DFT results

CoVO4 in C2/m | LDA (remark: doubtful: it includes the strain energy of another functional's geometry) | formation energy: -2.05 eV per atom